formula, system, functional, remark, result
gaseous Ta(NtBu)F, name: (tert-butylimido)fluorotantalum, G0W0@ωB97X-D3(BJ)//ωB97X-D3(BJ), not checked against measurements; spin-contaminated, "binding energy of occupied level 13 (counted from the highest, with levels of like energy grouped) 17.8 eV; binding energy of occupied level 14 (counted from the highest, with levels of like energy grouped) 22.4 eV; binding energy of occupied level 15 (counted from the highest, with levels of like energy grouped) 22.9 eV; binding energy of occupied level 16 (counted from the highest, with levels of like energy grouped) 26.7 eV; binding energy of occupied level 17 (counted from the highest, with levels of like energy grouped) 35.5 eV"
gaseous Al(iPr)2, name: diisopropylaluminium, G0W0@ωB97X-D3(BJ)//ωB97X-D3(BJ), not checked against measurements, "binding energy of occupied level 13 (counted from the highest, with levels of like energy grouped) 22.1 eV; binding energy of occupied level 14 (counted from the highest, with levels of like energy grouped) 24.4 eV"
gaseous Pd(hfac), name: (hexafluoroacetylacetonato)palladium, G0W0@ωB97X-D3(BJ)//ωB97X-D3(BJ), not checked against measurements, "binding energy of occupied level 13 (counted from the highest, with levels of like energy grouped) 14.1 eV; binding energy of occupied level 14 (counted from the highest, with levels of like energy grouped) 14.7 eV; binding energy of occupied level 15 (counted from the highest, with levels of like energy grouped) 14.9 eV; binding energy of occupied level 16 (counted from the highest, with levels of like energy grouped) 15.1 eV; binding energy of occupied level 17 (counted from the highest, with levels of like energy grouped) 15.4 eV; binding energy of occupied level 18 (counted from the highest, with levels of like energy grouped) 15.9 eV"
gaseous BOF2, name: difluorooxoboron, G0W0@ωB97X-D3(BJ)//ωB97X-D3(BJ), not checked against measurements, "binding energy of occupied level 13 (counted from the highest, with levels of like energy grouped) 31.5 eV; binding energy of occupied level 14 (counted from the highest, with levels of like energy grouped) 33.6 eV; binding energy of occupied level 15 (counted from the highest, with levels of like energy grouped) 39.0 eV; binding energy of occupied level 16 (counted from the highest, with levels of like energy grouped) 39.5 eV"
gaseous BH(OEt), name: ethoxohydridoboron, G0W0@ωB97X-D3(BJ)//ωB97X-D3(BJ), not checked against measurements, "binding energy of occupied level 13 (counted from the highest, with levels of like energy grouped) 21.4 eV; binding energy of occupied level 14 (counted from the highest, with levels of like energy grouped) 24.9 eV; binding energy of occupied level 15 (counted from the highest, with levels of like energy grouped) 32.3 eV"
gaseous InMe(SMe), name: (methanethiolato)(methyl)indium, G0W0@ωB97X-D3(BJ)//ωB97X-D3(BJ), not checked against measurements, "binding energy of occupied level 13 (counted from the highest, with levels of like energy grouped) 23.8 eV; binding energy of occupied level 14 (counted from the highest, with levels of like energy grouped) 24.2 eV; binding energy of occupied level 15 (counted from the highest, with levels of like energy grouped) 24.3 eV"
gaseous MoO2MeCl, name: chloro(methyl)dioxomolybdenum, G0W0@ωB97X-D3(BJ)//ωB97X-D3(BJ), not checked against measurements, "binding energy of occupied level 13 (counted from the highest, with levels of like energy grouped) 22.9 eV; binding energy of occupied level 14 (counted from the highest, with levels of like energy grouped) 25.1 eV; binding energy of occupied level 15 (counted from the highest, with levels of like energy grouped) 28.5 eV"
gaseous PtMe3(NH2), name: amidotrimethylplatinum, G0W0@ωB97X-D3(BJ)//ωB97X-D3(BJ), not checked against measurements, "binding energy of occupied level 13 (counted from the highest, with levels of like energy grouped) 15.9 eV; binding energy of occupied level 14 (counted from the highest, with levels of like energy grouped) 21.4 eV; binding energy of occupied level 15 (counted from the highest, with levels of like energy grouped) 22.0 eV; binding energy of occupied level 16 (counted from the highest, with levels of like energy grouped) 22.6 eV; binding energy of occupied level 17 (counted from the highest, with levels of like energy grouped) 25.2 eV"
gaseous Bi(OtBu), name: (tert-butoxo)bismuth, G0W0@ωB97X-D3(BJ)//ωB97X-D3(BJ), not checked against measurements, "binding energy of occupied level 13 (counted from the highest, with levels of like energy grouped) 17.5 eV; binding energy of occupied level 14 (counted from the highest, with levels of like energy grouped) 18.5 eV; binding energy of occupied level 15 (counted from the highest, with levels of like energy grouped) 19.2 eV; binding energy of occupied level 16 (counted from the highest, with levels of like energy grouped) 22.3 eV; binding energy of occupied level 17 (counted from the highest, with levels of like energy grouped) 24.6 eV; binding energy of occupied level 18 (counted from the highest, with levels of like energy grouped) 29.6 eV"
gaseous MoCl4(NCMe)2, name: bis(acetonitrile)tetrachloromolybdenum, G0W0@ωB97X-D3(BJ)//ωB97X-D3(BJ), not checked against measurements, "binding energy of occupied level 13 (counted from the highest, with levels of like energy grouped) 14.1 eV; binding energy of occupied level 14 (counted from the highest, with levels of like energy grouped) 15.7 eV; binding energy of occupied level 15 (counted from the highest, with levels of like energy grouped) 16.9 eV; binding energy of occupied level 16 (counted from the highest, with levels of like energy grouped) 17.0 eV; binding energy of occupied level 17 (counted from the highest, with levels of like energy grouped) 18.4 eV; binding energy of occupied level 18 (counted from the highest, with levels of like energy grouped) 18.6 eV"
gaseous AsH2(NiPr2), name: (diisopropylamino)arsine, G0W0@ωB97X-D3(BJ)//ωB97X-D3(BJ), -, "binding energy of occupied level 13 (counted from the highest, with levels of like energy grouped) 16.5 eV; binding energy of occupied level 14 (counted from the highest, with levels of like energy grouped) 17.8 eV; binding energy of occupied level 15 (counted from the highest, with levels of like energy grouped) 19.7 eV"
gaseous SiH2Et, name: ethyldihydridosilicon, G0W0@ωB97X-D3(BJ)//ωB97X-D3(BJ), not checked against measurements, "binding energy of occupied level 13 (counted from the highest, with levels of like energy grouped) 24.4 eV"
gaseous Ir(SiH3)(CO)4, name: tetracarbonyl(silyl)iridium, G0W0@ωB97X-D3(BJ)//ωB97X-D3(BJ), not checked against measurements, "binding energy of occupied level 13 (counted from the highest, with levels of like energy grouped) 35.7 eV"
gaseous Rh(Me-amd)(CO), "name: carbonyl(N,N'-dimethylacetamidinato)rhodium", G0W0@ωB97X-D3(BJ)//ωB97X-D3(BJ), not checked against measurements, "binding energy of occupied level 13 (counted from the highest, with levels of like energy grouped) 15.1 eV; binding energy of occupied level 14 (counted from the highest, with levels of like energy grouped) 15.8 eV; binding energy of occupied level 15 (counted from the highest, with levels of like energy grouped) 16.4 eV; binding energy of occupied level 16 (counted from the highest, with levels of like energy grouped) 17.4 eV; binding energy of occupied level 17 (counted from the highest, with levels of like energy grouped) 18.2 eV; binding energy of occupied level 18 (counted from the highest, with levels of like energy grouped) 21.3 eV"
gaseous Ru(EtCp)Me, name: (ethylcyclopentadienyl)(methyl)ruthenium, G0W0@ωB97X-D3(BJ)//ωB97X-D3(BJ), not checked against measurements, "binding energy of occupied level 13 (counted from the highest, with levels of like energy grouped) 15.4 eV; binding energy of occupied level 14 (counted from the highest, with levels of like energy grouped) 16.9 eV; binding energy of occupied level 15 (counted from the highest, with levels of like energy grouped) 17.9 eV; binding energy of occupied level 16 (counted from the highest, with levels of like energy grouped) 18.2 eV; binding energy of occupied level 17 (counted from the highest, with levels of like energy grouped) 20.5 eV; binding energy of occupied level 18 (counted from the highest, with levels of like energy grouped) 22.6 eV"
gaseous Rh(EtCp)(cod), "name: (1,5-cyclooctadiene)(ethylcyclopentadienyl)rhodium", G0W0@ωB97X-D3(BJ)//ωB97X-D3(BJ), not checked against measurements, "binding energy of occupied level 13 (counted from the highest, with levels of like energy grouped) 13.6 eV; binding energy of occupied level 14 (counted from the highest, with levels of like energy grouped) 13.8 eV; binding energy of occupied level 15 (counted from the highest, with levels of like energy grouped) 14.1 eV; binding energy of occupied level 16 (counted from the highest, with levels of like energy grouped) 14.4 eV; binding energy of occupied level 17 (counted from the highest, with levels of like energy grouped) 14.9 eV; binding energy of occupied level 18 (counted from the highest, with levels of like energy grouped) 15.3 eV"